Calculated properties

Calculations on H on As's site in cubic BAs [F-43m] (neutral, H relaxed off the site) with PBEsol (partly with r2SCAN force constants) + T-matrix and Boltzmann transport (remark: the same calculation in r2SCAN missed its lab check; from a small supercell, whose images affect the defect strongly) yield a threshold defect concentration (10% decrease in lattice thermal conductivity κ_lat, 300 K) of 3.5e+17 per cm³ and a threshold defect concentration (50% decrease in lattice thermal conductivity κ_lat, 300 K) of 3.5e+18 per cm³.
Calculations on a freestanding 0.23 nm thick membrane with (110) surface orientation, made of cubic Nb [Im3̄m, cubic] (number of atomic layers N = 1) with PBEsol on rescaled r2SCAN geometries (remark: this method missed its lab check on elements' work functions) yield a WF of 4.74 eV.
Calculations on the reaction Hf* + 4 F* + 2 SiBr4(g) → Hf vacancy + HfF2Br2(g) + 2 SiFBr3(g) at a top Hf atom (originally bonded to already come out onto the surface, 6.3 Å from its site, and has 6 F) on surface-fluorinated monoclinic HfO₂(1̄11) (F coverage: 18.3 atoms/nm²) (1.31 nm² cell of a rebuilt version of the surface) with HSE06-D3(BJ)//r2SCAN+rVV10 (remark: r2SCAN+rVV10 missed its lab check on which materials etch; the surface has many rebuilt forms, and lower ones may exist; the surface is metastable, as it has a lower form) yield an energy change of the overall reaction per etched atom of 2.05 eV.
With RPBE//rev-vdW-DF2, we obtain for Ni(acac)2 adsorbed on Al/Ni-terminated NiAl(110) precovered with 7.3 CH3 per nm² (1.64 nm² cell, acac: acetylacetonate) (remark: the same calculation in rev-vdW-DF2 missed its lab check on clean surfaces) a chemisorption or physisorption energy (negative if bound) of 0.78 eV.
Calculations on Y substituting for Nb in rhombohedral LiNbO₃ [R3c, rhombohedral] with r2SCAN meta-GGA yield a number of unpaired electrons (q = +4) of 0.0, a number of unpaired electrons (q = +2) of 0.0, a number of unpaired electrons (q = -1) of 1 and a number of unpaired electrons (q = -2) of 0.0.
With ωB97M-V/C-PCM//B3LYP-D4, we obtain for the aqueous cleavage of the Si-H bond of Si(OSiH3)2(SiH3)-H (a cluster model of silicon's native oxide) by water (3 further explicit waters, in pure water, associative path) (remark: this method missed its lab check) a ΔG of the reactant complex vs. separated reactants (25 °C) of 34.3 kJ/mol, a G_rel of the 1st TS (Si–O formation with 2-fold H transfer, 25 °C, separated reactants as reference) of 94.9 kJ/mol, a ΔG(separated reactants → intermediate adduct) at 25 °C of 85.9 kJ/mol, a free energy of the second transition state (Si–H bond breaking with 2 hydrogen transfers) with respect to the isolated reactants at 25 °C of 105.2 kJ/mol and a Gibbs free energy change from the separated reactants to the product complex at 25 °C of -73.2 kJ/mol.
With optB88-vdW//r2SCAN+rVV10, we obtain for an inhibitor layer of butyl(dimethylamino)dimethylsilane (bound by SiMe2(nBu)(NMe2) → SiC8H20N* + ½ H2) on clean Mo(110) (supercell area of 1.54 nm²) (remark: r2SCAN+rVV10 missed its lab check on layers' densities and losses) a saturation coverage, until sites run out or further molecules gain over 1.3 eV less than the first of 2.6 molecules per nm².
With transition-state theory on rev-vdW-DF2//r2SCAN+rVV10, we obtain for HfCl4 adsorbed on a full inhibitor layer of acetic acid (bound by AcOH + OH* → C2H3O2* + H2O; 5.7 per nm²) on wurtzite-type CoO(0001) surface with a bridging OH coverage of 5.7 nm⁻² (model of the native oxide of Co) (cell footprint 1.40 nm², gas pressure set to 10 Pa) (remark: not checked against measurements; this method nearly closes the oxide's gap; with estimated vibrations) a log10 θ_eq of the intact molecule at 250 °C, neglecting reactions of -11.7.
Calculations on Ru adatom on freestanding 1T-PtSe₂ (monolayer) with an isolated Pt vacancy (at the saddle point for penetration through the sheet) with r2SCAN+rVV10 yield a sheet deformation energy of 1.55 eV.
Calculations on the etch step (*O)SiF3 + HF(g) → *OH + SiF4(g) (HF breaking the last Si-O back bond; once the site has reacted with 1 HF) on F-terminated α-quartz SiO₂(0001) (9.7 F/nm²) (in-plane cell area of 1.44 nm²) with rev-vdW-DF2//r2SCAN+rVV10 (remark: r2SCAN+rVV10 missed its lab check on barriers) yield an E_act (adsorbed reactants → TS) of 1.04 eV, a transition-state energy relative to the separated reactants of 0.80 eV and a reverse activation energy relative to the adsorbed products of 1.33 eV.
With r2SCAN + SOC, we obtain for orthorhombic TaPd₂ [Immm, orthorhombic] (remark: not checked against measurements) a λ of 0.484, a λ_tr along the a axis of 0.593, a b-axis transport EPC constant of 0.419, a λ_tr,c of 0.404 and a logarithmically averaged phonon energy ħω_log of 11.6 meV.
Calculations on the transition state in the aqueous cleavage of the Zn-O bond of Zn(OH)(H2O)2-OZn(OH)(H2O)2 (a cluster model of an oxide of In, Ga, Zn or Sn, such as IGZO or ITO) by water (helped by NH3) (3 further explicit waters, etchant at 1 mol/L, hydrolysis; at this point: Zn-O breaks) with B3LYP-D4/C-PCM yield a length of the Zn–O bond to the leaving group of 2.955 Å and an imaginary frequency magnitude of 136 cm-1.
With HSE06-D3(BJ)//r2SCAN+rVV10, we obtain for the etch step (*Ge)2(*GeH)Si(OH) + HF(g) → (*Ge)2(*GeH)SiF + H2O(g) (HF replacing OH) on Si₀.₅Ge₀.₅(100) with each Si–Ge dimer capped by OH at Si and H at Ge, alternating sides along the row (at the silicon atom that originally has one 1.66 Å Si-O bond and 2.39, 2.39 and 2.46 Å Si-Ge bonds, losing the 1.66 Å bond, 1.22 nm² per cell) (remark: not checked against measurements; one random arrangement of the alloy) a reactant adsorption energy (negative if bound) of -0.63 eV, a reaction energy from separated reactants to separated products of -0.36 eV, an E(adsorbed products) − E(separated reactants) of -0.78 eV and a desorption energy of the gas-phase product of 0.42 eV.
With PBE0-D3(BJ)//ωB97X-D3(BJ), we obtain for the reaction BrCl(g) → Br(g) + Cl(g) (remark: not checked against measurements) a bond dissociation energy at 0 K of 2.24 eV.
With optB88-vdW//r2SCAN+rVV10, we obtain for tricarbonyl(trimethylenemethane)ruthenium adsorbed on a full inhibitor layer of acetylacetone (enol) (bound by Hacac → C5H7O2* + ½ H2; 2.7 per nm²), less one molecule per cell, on clean Co(0001) (supercell area of 1.47 nm²) (remark: not checked against measurements; the inhibitors move aside, over an unknown barrier) an adsorption energy for molecular (undissociated) adsorption, negative if favorable of -2.30 eV.
Calculations on the gas-phase dissociative electron attachment e⁻ + Hf(MeCp)Me(OMe) → Hf(MeCp)Me⁻ + OCH3 with B2GP-PLYP-D3(BJ)//ωB97X-D3(BJ) (remark: not checked against measurements; spin-contaminated) yield a thermodynamic threshold energy at 0 K of 4.97 eV.
Calculations on a free-standing 0.83 nm diameter [10-10] nanowire of WC [P-6m2] (26 atoms per repeat, as W13C13, 300 K, current along the wire) with PBEsol + non-self-consistent spin-orbit coupling on rescaled r2SCAN geometries (remark: not checked against measurements; the k-mesh may miscount a channel; run without spin, though it may be magnetic) yield a ballistic conductance G_b of 2.27 G₀, a ballistic conductance per unit cross-sectional area of 0.330 ×10¹⁵ S/m², a Sharvin conductance per unit area relative to the bulk value of 1.11 and a conductivity relative to bulk at the same constant relaxation time of 0.287.
With PBE0-D3(BJ)//ωB97X-D3(BJ), we obtain for the gas-phase dissociative ionization e⁻ + Ge(tBu)Cl3 → GeCl3 + tBu⁺ + 2 e⁻ (remark: not checked against measurements) a thermodynamic threshold energy at 0 K of 9.69 eV.
Calculations on a neutral Al atom interacting with a neutral Ag atom in vacuum (lowest electronic state found, relative to the separated-atom limit) with scalar-relativistic MP2 (remark: not checked against measurements) yield an interaction potential at an internuclear distance of 0.5 Å of 1157.6 eV, an interaction potential at an internuclear distance of 0.6 Å of 660.3 eV, an interaction potential at an internuclear distance of 0.7 Å of 402.8 eV, an interaction potential at an internuclear distance of 0.8 Å of 256.0 eV, an interaction potential at an internuclear distance of 0.9 Å of 162.1 eV and an interaction potential at an internuclear distance of 1 Å of 101.0 eV.
With LAK on r2SCAN geometries, we obtain for a Ga atom (neighbours O at 1.82, 1.90, 1.91 and 1.92 Å; nearest metal Ga at 3.04 Å; 1.59 Å from the defect) at an O vacancy (charge +1; the missing O was bonded to 3 Ga; nearest metals Ga at 1.6 Å, Ga at 2.0 Å, Ga at 2.1 Å, Zn at 3.1 Å and Ga at 3.1 Å) in amorphous Ga-Zn oxide (Ga:Zn = 5:1) (remark: a learned potential made the glass; this form is never the stable one in HSE06) a l = 0 component of the spin population in the atom's PAW augmentation sphere of 0.005 electrons, an atomic p spin population (PAW sphere) of 0.006 electrons and a d-projected spin population within the atomic PAW sphere of 0.007 electrons.
With DD-PBE0 on HSE06 geometries, we obtain for an interstitial C atom in diamond cubic Si (charge -1, spin 1/2, about Cs symmetry, nucleus: Si with 1 C at 1.76 Å and 2 Si at 2.28 Å, with the most spin) a site spin magnetisation (Voronoi-cell integration) of 0.340 electrons.
With PBE0-D3(BJ), we obtain for the gas-phase reaction Os(CO)4 → Os(CO)3 + CO (remark: this method missed its lab check) a ΔH_diss(298 K) of the bond of 206.5 kJ/mol and an entropy of reaction at 298 K and 1 bar of 163 J/(mol K).
Calculations on an O atom (neighbours In at 2.12 Å (which has 5 O), In at 2.15 Å (5 O), In at 2.27 Å (6 O), In at 2.40 Å (5 O); 2.55 Å from the defect) at interstitial H (charge -1; as H on metal; nearest metals In at 1.9 Å, In at 2.0 Å, In at 2.8 Å, In at 3.1 Å and In at 3.4 Å) in amorphous In-Ga-Zn-O (In:Ga:Zn = 2:2:1) with r2SCAN meta-GGA (remark: not checked against measurements; a learned potential made the glass; usually not the lowest form at this charge; without the cell's charged background, about 0.2 eV higher per unit of positive charge; with the core hole its sign may differ) yield a ΔE_B(O 1s, initial state) with respect to the pristine-film O average of -0.53 eV and an initial-state contribution to the O 1s binding energy shift, referenced to the same atom with no defect present of -0.50 eV.
Calculations on an O atom (bonded to 1 In, 1 Ga and 1 Zn; 3.03 Å from the defect) at an O vacancy (charge 0; the missing O was bonded to 1 In, 1 Ga and 1 Zn; nearest metals Zn at 1.4 Å, Ga at 1.7 Å, In at 1.9 Å, Zn at 2.8 Å and Zn at 3.4 Å) in amorphous InGaZnO₄ with a low mass density of 5.53 g cm⁻³ with r2SCAN meta-GGA (remark: not checked against measurements; a learned potential made the glass; with the core hole its sign may differ) yield a ΔE_B(O 1s, initial state) with respect to the pristine-film O average of -0.41 eV and an initial-state contribution to the O 1s binding energy shift, referenced to the same atom with no defect present of 0.08 eV.
With r2SCAN-D4//ωB97X-D3(BJ), we obtain for Cl-atom loss on electron ionization of gaseous GaFCl (products: GaF⁺ + Cl + 2 e⁻) (remark: not checked against measurements) a thermodynamic threshold energy at 0 K of 12.56 eV.
With ωB97X-D3(BJ), we obtain for gaseous Zr(CH2tBu)Cl3⁺ (doublet, rearranged, cation of: trichloro(neopentyl)zirconium) a ZPE of 4.136 eV.
Calculations on diffusion of the Si self-interstitial along the Σ3 (111)[1-10] symmetric tilt grain boundary in fluorite NiSi2 with GGA-PBEsol (remark: not checked against measurements) yield a migration energy barrier in the [11̄0] direction of 0.76 eV and a migration energy barrier in the [112̄] direction of 0.76 eV.
With GGA-PBEsol, we obtain for orthorhombic Pca2_1 Hf₀.₅Zr₀.₅O₂ with Y and Ga on 6.25% and 6.25% of the cation sites and compensating V_O on 3.12% of the O sites (0 GPa, Hf₁₄Zr₁₄Y₂Ga₂O₆₂ quasirandom supercell, single configuration) (remark: not checked against measurements) a cell length a of 5.244 Å, a unit-cell dimension along the b axis of 5.039 Å and a lattice constant c of 5.088 Å.
Calculations on interstitial H in hexagonal La2O3 [P-3m1] (charge 0, spin 1/2, about D3d symmetry, nucleus: O with 6 La at 2.72 to 2.74 Å and 1 H at 3.05 Å, 3.05 Å from the atom with the most spin, mean of 2 alike) with DD-PBE0 on HSE06 geometries (remark: this charge is never the stable one) yield an isotropic ¹⁷O hyperfine constant A_iso of -1.41 MHz, a ¹⁷O dipolar hyperfine coupling T (A∥ = a_iso + 2T) of -1.69 MHz, a ¹⁷O nuclear quadrupole coupling e²Qq/h of 0.52 MHz and a site spin magnetisation (Voronoi-cell integration) of 0.009 electrons.
Calculations on gas-phase C₂HF₅ fragmenting into CHF₂CF₂ and atomic fluorine (parent molecule: pentafluoroethane) with r2SCAN-D4//ωB97X-D3(BJ) (remark: not checked against measurements) yield a bond dissociation energy at 0 K of 5.23 eV.
With B2GP-PLYP-D3(BJ)//ωB97X-D3(BJ), we obtain for dissociative electron attachment to gas-phase MoF₄Cl yielding MoF₄⁻ + Cl (remark: not checked against measurements) a thermodynamic threshold energy at 0 K of 0.28 eV.
With r2SCAN meta-GGA, we obtain for an O atom (bonded to 2 Ga and 1 Zn; 2.53 Å from the defect) at an O vacancy holding one H (charge -1; as H on metal; the missing O was bonded to 2 Ga and 2 Zn; nearest metals Ga at 1.5 Å, Ga at 1.6 Å, Zn at 1.9 Å, Zn at 2.4 Å and Zn at 2.9 Å) in a-Ga-Zn-O (cation ratio Ga:Zn = 1:1) (remark: such values missed their lab check; a learned potential made the glass; metals trap two of the electrons, and in HSE06 such forms are almost never as stable as charge +1) a ¹⁷O quadrupolar coupling constant C_Q of 5.60 MHz and an EFG asymmetry parameter η of 0.60.